{"formula": "polar orthorhombic (Pca21) HfO2 with Sr on 6.25% of the cation sites and compensating vacancies on 3.12% of the O sites, with the dopants filling adjacent cation planes in turn, normal to the polar phase's b axis", "case": "stress-free, Hf30Sr2O62 cell, uniform polarization reversal with the polar and spacer layers swapping roles", "xc": "LDA", "remark": "the same calculation in r2SCAN+rVV10 missed its lab check; real films switch at far lower fields", "forward intrinsic coercive field (maximum-slope estimate from the switching path) [MV/cm]": 16.6, "Ec (intrinsic, max. path slope, backward) [MV/cm]": 10.6}
{"formula": "polar Pca2₁ phase of HfO2 with 6.25 cat.% Si", "case": "(001) film, -2% biaxial strain, Hf30Si2O64 SQS cell, homogeneous polarization switching with polar and spacer layers interchanged", "xc": "LDA", "remark": "the same calculation in r2SCAN+rVV10 missed its lab check; real films switch at far lower fields", "forward intrinsic coercive field (maximum-slope estimate from the switching path) [MV/cm]": 12.5, "Ec (intrinsic, max. path slope, backward) [MV/cm]": 12.5}
{"formula": "Hf0.5Zr0.5O2:Sc (Pca2₁, 6.25% cation-site substitution, 1.56% of O sites vacant for charge balance)", "case": "uniform switching through the tetragonal structure, (111) film, ε_biax = -1%, one quasirandom Hf15Zr15Sc2O63 cell", "xc": "r²SCAN+rVV10", "remark": "this method missed its lab check; real films switch at far lower fields", "forward intrinsic coercive field (maximum-slope estimate from the switching path) [MV/cm]": 11.7, "Ec (intrinsic, max. path slope, backward) [MV/cm]": 10.8}
{"formula": "wurtzite GaN with Sc on 25% of the cation sites", "case": "(0001) film at -3% biaxial strain, one quasi-random Ga36Sc12N48 cell, uniform polarization reversal through the layered hexagonal structure", "xc": "r²SCAN+rVV10", "remark": "this method missed its lab check; real films switch at far lower fields", "forward intrinsic coercive field (maximum-slope estimate from the switching path) [MV/cm]": 45.5, "Ec (intrinsic, max. path slope, backward) [MV/cm]": 47.2}